Compound & Method & Magnetic moment [μB per atom] \\
\hline
half-Heusler ZrIrSb & r2SCAN+rVV10 & 0.00 \\